HfWO4 (Cmmm), -1.5% biaxial strain in the (001) plane, other dimensions held by r²SCAN+rVV10 => density of states within about 0.2 eV of the Fermi level 0.715 states/eV per atom
MnP-type CrP by rSCAN => density of states within about 0.2 eV of the Fermi level 0.735 states/eV per atom
hexagonal Tl₃Mg (No. 194) by DFT-PBE (remark: doubtful) => density of states within about 0.2 eV of the Fermi level 0.483 states/eV per atom
cubic CaCuH₃ (No. 221) by DFT-r2SCAN => density of states within about 0.2 eV of the Fermi level 0.033 states/eV per atom
monoclinic NaNiSe₂ (No. 15), +2% biaxial strain in the (001) plane by DFT-PBEsol => density of states within about 0.2 eV of the Fermi level 0.730 states/eV per atom, energy relative to the unstrained cell 3.055 meV/atom, mean in-plane stress, positive in tension 1.214 GPa
monoclinic Se (No. 12) by LDA+SOC (remark: doubtful) => density of states within about 0.2 eV of the Fermi level 0.192 states/eV per atom
PtNiGeSi (Pmn21), +0.8% biaxial strain in the (100) plane by PW91 => density of states within about 0.2 eV of the Fermi level 0.315 states/eV per atom
rhombohedral Zr₂Te₃ (No. 148), +0.5% uniaxial strain along [0001] by DFT-PBE => density of states within about 0.2 eV of the Fermi level 0.470 states/eV per atom
tetragonal P₂Pd (No. 139) by DFT (LDA) => density of states within about 0.2 eV of the Fermi level 0.527 states/eV per atom, mean Fermi velocity 5.500 10⁵ m/s
BaCaCu2O4 (Amm2), at 8 GPa by WC => density of states within about 0.2 eV of the Fermi level 0.182 states/eV per atom
cubic GaRu₂Al (No. 225) by DFT-PBEsol => density of states within about 0.2 eV of the Fermi level 0.820 states/eV per atom, mean Fermi velocity 5.067 10⁵ m/s, shear modulus (Hill average) 110.9 GPa, Young's modulus (Hill average) 285.9 GPa, elastic constant C11 335.5 GPa, elastic constant C12 169.8 GPa
hcp Fe (P63/mmc) by PW91 (remark: doubtful) => density of states within about 0.2 eV of the Fermi level 1.282 states/eV per atom, mean Fermi velocity 3.567 10⁵ m/s
LiIrAu (Imma), -3.6% uniaxial strain along [100], other dimensions held by DFT-PBEsol => density of states within about 0.2 eV of the Fermi level 0.359 states/eV per atom, uniaxial stress, positive in tension -13.32 GPa
rhombohedral Sn₂PbSi (No. 160), -1% uniaxial strain along [0001] by DFT-r2SCAN => density of states within about 0.2 eV of the Fermi level 0.086 states/eV per atom, energy relative to the unstrained cell 0.842 meV/atom, uniaxial stress, positive in tension -0.803 GPa
Mo₄SSeTe₆, ultrathin sheet by PBE+D3(BJ) => density of states within about 0.2 eV of the Fermi level 0.326 states/eV per atom
hexagonal CdSiSe₂ (No. 187) by rSCAN => density of states within about 0.2 eV of the Fermi level 0.222 states/eV per atom
C15 CsBi₂ by DFT (LDA) (remark: doubtful) => density of states within about 0.2 eV of the Fermi level 0.719 states/eV per atom
trigonal NbWS₂Te₂ (No. 156) by DFT-r2SCAN => density of states within about 0.2 eV of the Fermi level 0.606 states/eV per atom
cubic CeSb (No. 225) by DFT-PBE (remark: doubtful) => density of states within about 0.2 eV of the Fermi level 3.502 states/eV per atom, spin polarisation near the Fermi level 87.50 %
tetragonal MoB, +2% uniaxial strain along [110], other dimensions held by DFT-PBEsol => density of states within about 0.2 eV of the Fermi level 0.345 states/eV per atom, energy relative to the unstrained cell 7.722 meV/atom, uniaxial stress, positive in tension 11.98 GPa
orthorhombic CoNiB (No. 69), at 4 GPa by DFT-PBEsol => density of states within about 0.2 eV of the Fermi level 0.782 states/eV per atom, spin polarisation near the Fermi level -12.94 %, largest spin moment on one atom 0.535 μB
hexagonal NbReS₂Se₂ (No. 187) by rev-vdW-DF2 => density of states within about 0.2 eV of the Fermi level 0.740 states/eV per atom, spin polarisation near the Fermi level 11.90 %, largest spin moment on one atom 0.278 μB
W3Ge2Si4 (Fmm2), +1.6% biaxial strain in the (010) plane by revPBE (remark: doubtful) => density of states within about 0.2 eV of the Fermi level 0.143 states/eV per atom
rhombohedral Ti₄HfCN₄ (No. 160), -0.75% biaxial strain in the (0001) plane by AM05 => density of states within about 0.2 eV of the Fermi level 0.350 states/eV per atom
trigonal GaBNP (No. 156) by DFT (LDA) => density of states within about 0.2 eV of the Fermi level 0.218 states/eV per atom
cubic Cd (No. 225) by DFT-PBEsol => density of states within about 0.2 eV of the Fermi level 0.376 states/eV per atom, elastic constant C11 86.43 GPa, elastic constant C12 46.71 GPa, elastic constant C44 -0.57 GPa
trigonal HfNb₂N₃ (No. 164) by WC => density of states within about 0.2 eV of the Fermi level 0.424 states/eV per atom
orthorhombic LiSbS₂ (No. 47), at 2 GPa by revTPSS => density of states within about 0.2 eV of the Fermi level 0.324 states/eV per atom, mean Fermi velocity 5.469 10⁵ m/s
orthorhombic Ta₃NbC₄ (No. 65), +3% uniaxial strain along [001] by DFT-PBEsol => density of states within about 0.2 eV of the Fermi level 0.329 states/eV per atom
tetragonal PtCu₃Al₄ (No. 123), +3% biaxial strain in the (001) plane, other dimensions held by DFT-PBEsol => density of states within about 0.2 eV of the Fermi level 0.263 states/eV per atom, mean in-plane stress, positive in tension 7.035 GPa
tetragonal BaSrZrNbO₆ (No. 99), -2.4% biaxial strain in the (100) plane by DFT (LDA) => density of states within about 0.2 eV of the Fermi level 0.202 states/eV per atom
WC-type NbN, at 12 GPa by DFT-PBE => density of states within about 0.2 eV of the Fermi level 0.121 states/eV per atom